DFT results

Calculations on Ti7C3N4 (#160) with PBEsol yield a DOS near EF (about ±0.4 eV) of 0.313 states/eV per atom.
Calculations on pyrochlore SbAgO3 with LDA yield a theoretical density of 6.954 g cm⁻³, a mean nearest-neighbour distance of 2.080 Å, a lattice parameter a of 10.20 Å and an average of the 6 shortest interatomic distances from the Sb site of 1.971 Å. In the lab, SbAgO3 (Fd-3m) shows a = 10.23 Å (cubic).
With LDA, we obtain for ordered NbAs0.25P0.75 (#8) a lattice parameter a of 11.79 Å, a b-axis lattice constant of 3.317 Å, a lattice parameter c of 6.696 Å, a theoretical density of 7.137 g cm⁻³, a mean nearest-neighbour distance of 2.516 Å and a conventional unit cell angle β of 106.5 degrees.
With GFN1-xTB (tight binding), we obtain for ordered Ge0.75Si0.25 (#12) ((100) plane strained biaxially by +1.6%) a lowest optical phonon frequency at Γ (imaginary shown as negative) of 72.65 1/cm.
Calculations on 2H-WSe2 with LDA yield a lowest optical phonon frequency at Γ (imaginary shown as negative) of 25.67 1/cm.
With PBEsol, we obtain for In2GaAsSb2 (#31) (uniaxial strain ∥ [100]: +1.2%) a strain energy of 0.843 meV atom⁻¹ and a tension-positive uniaxial stress of 0.778 GPa.
Calculations on ordered Ge0.7Si0.3 (#44) with r2SCAN yield an electron band mass of 0.26 m_e.
With r2SCAN, we obtain for MoSnTe4 (#187) (remark: doubtful: it includes the strain energy of another functional's geometry) a ΔEf of -0.05 eV per atom.